At the LDA level, TiSnSSe3 (Cm) (remark: doubtful: the gap is so narrow that the bands may be crossed or inverted) shows a calculated bandgap of 0.0 eV.